Computed values

Compound  Case  Theory  Remark  Result
amorphous gallium zinc oxide with an atomic Ga:Zn ratio of 5:1  Ga atom (bonded to 4 O; 2.70 Å from the defect) at interstitial H (charge +1; as a hydroxyl; nearest metals Ga at 2.3 Å, Ga at 2.4 Å, Ga at 2.7 Å, Ga at 2.9 Å and Ga at 3.0 Å)  LAK on r²SCAN geometries  such values missed their lab check; a learned potential made the glass; the sign means little, as η is near 1  ⁷¹Ga QCC (C_Q) 12.4 MHz
amorphous-phase Ga2O3  Ga atom (bonded to 4 O; 3.85 Å from the defect) at interstitial H (charge +1; as a hydroxyl; nearest metals Ga at 2.4 Å, Ga at 2.4 Å, Ga at 2.8 Å, Ga at 3.0 Å and Ga at 3.3 Å)  HSE06 on r²SCAN geometries  such values missed their lab check; a learned potential made the glass  ⁷¹Ga QCC (C_Q) -9.2 MHz
amorphous indium gallium oxide with an atomic In:Ga ratio of 1:5  Ga atom (bonded to 4 O; 1.79 Å from the defect) at an O vacancy (charge +2; the missing O was bonded to 3 Ga; nearest metals Ga at 1.8 Å, Ga at 2.3 Å, Ga at 2.4 Å, Ga at 2.5 Å and In at 3.5 Å)  LAK on r²SCAN geometries  such values missed their lab check; a learned potential made the glass  ⁷¹Ga QCC (C_Q) 7.9 MHz
amorphous In-Ga oxide (In:Ga = 2:1)  Ga atom (bonded to 4 O; 3.08 Å from the defect) at interstitial H (charge +1; as a hydroxyl; nearest metals Ga at 2.6 Å, In at 2.7 Å, In at 2.8 Å, In at 2.8 Å and Ga at 3.1 Å)  LAK on r²SCAN geometries  such values missed their lab check; a learned potential made the glass  ⁷¹Ga QCC (C_Q) 7.9 MHz
amorphous In-Ga-Zn-O (In:Ga:Zn = 1:4:1)  Ga atom (bonded to 5 O; to 4 O without the defect; 3.70 Å from the defect) at an O vacancy (charge 0; the missing O was bonded to 3 Ga; nearest metals Ga at 1.5 Å, Ga at 1.6 Å, Ga at 2.6 Å, Ga at 3.5 Å and Zn at 3.5 Å)  r2SCAN meta-GGA  such values missed their lab check; a learned potential made the glass  ⁷¹Ga QCC (C_Q) -31.9 MHz; quadrupole asymmetry parameter η 0.25
amorphous gallium zinc oxide with an atomic Ga:Zn ratio of 2:1  Ga atom (bonded to 4 O at 1.80 to 1.87 Å), defect-free, quenched sample 5  r²SCAN with semicore states  such values missed their lab check; a learned potential made the glass  ⁷¹Ga QCC (C_Q) -15.3 MHz
amorphous InGaZnO4 of low density (5.53 g/cm³)  Ga atom (bonded to 4 O; 3.18 Å from the defect) at an O vacancy (charge +2; the missing O was bonded to 1 In, 1 Ga and 2 Zn; nearest metals Zn at 1.5 Å, Ga at 2.3 Å, In at 2.4 Å, Ga at 3.2 Å and Zn at 3.3 Å)  HSE06 on r²SCAN geometries  such values missed their lab check; a learned potential made the glass  ⁷¹Ga QCC (C_Q) -13.3 MHz
amorphous Ga-Zn oxide (Ga:Zn = 1:1)  Ga atom (bonded to 4 O; 3.84 Å from the defect) at an O vacancy holding one H (charge +1; as H on metal; the missing O was bonded to 1 Ga and 2 Zn; nearest metals Ga at 1.7 Å, Zn at 2.0 Å, Zn at 2.2 Å, Zn at 2.9 Å and Zn at 3.8 Å)  r2SCAN meta-GGA  such values missed their lab check; a learned potential made the glass  ⁷¹Ga QCC (C_Q) -14.0 MHz; quadrupole asymmetry parameter η 0.79
amorphous In-Ga oxide (In:Ga = 1:2)  Ga atom (bonded to 4 O; 3.62 Å from the defect) at interstitial H (charge +1; as a hydroxyl; nearest metals Ga at 2.4 Å, Ga at 2.5 Å, In at 3.0 Å, Ga at 3.2 Å and Ga at 3.3 Å)  LAK on r²SCAN geometries  such values missed their lab check; a learned potential made the glass; includes a lasting rearrangement of the glass  ⁷¹Ga QCC (C_Q) 16.0 MHz
amorphous In-Ga-Zn-O (In:Ga:Zn = 2:3:1)  Ga atom (bonded to 4 O; 2.73 Å from the defect) at interstitial H (charge -1; as H on metal; nearest metals Ga at 1.6 Å, Ga at 2.3 Å, Ga at 2.5 Å, Ga at 2.7 Å and Ga at 3.0 Å)  LAK on r²SCAN geometries  such values missed their lab check; a learned potential made the glass; usually not the lowest form at this charge; the sign means little, as η is near 1  ⁷¹Ga QCC (C_Q) 20.8 MHz
amorphous In-Ga-Zn-O (In:Ga:Zn = 1:3:2)  Ga atom (bonded to 5 O; to 4 O without the defect; 2.64 Å from the defect) at an O vacancy (charge 0; the missing O was bonded to 3 Ga; nearest metals Ga at 1.6 Å, Ga at 2.5 Å, Zn at 2.6 Å, Ga at 2.6 Å and Ga at 3.3 Å)  HSE06 on r²SCAN geometries  such values missed their lab check; a learned potential made the glass  ⁷¹Ga QCC (C_Q) -16.9 MHz
amorphous In-Ga-Zn-O (In:Ga:Zn = 1:3:6)  Ga atom (bonded to 4 O; 3.80 Å from the defect) at an O vacancy (charge +2; the missing O was bonded to 1 Ga and 2 Zn; nearest metals Zn at 1.8 Å, Ga at 2.4 Å, Zn at 2.5 Å, Zn at 2.7 Å and Ga at 2.8 Å)  LAK on r²SCAN geometries  such values missed their lab check; a learned potential made the glass; includes a lasting rearrangement of the glass  ⁷¹Ga QCC (C_Q) 15.9 MHz
amorphous indium gallium oxide with an atomic In:Ga ratio of 1:1  Ga atom (with a share of the trapped electrons; neighbours O at 1.83, 1.85 and 1.94 Å; nearest metal In at 2.57 Å; 1.59 Å from the defect) at an O vacancy (charge 0; the missing O was bonded to 1 In and 2 Ga; nearest metals In at 1.3 Å, Ga at 1.6 Å, In at 3.5 Å, Ga at 3.5 Å and Ga at 3.5 Å)  r2SCAN meta-GGA  such values missed their lab check; a learned potential made the glass; includes a lasting rearrangement of the glass  ⁷¹Ga QCC (C_Q) 18.8 MHz; quadrupole asymmetry parameter η 0.67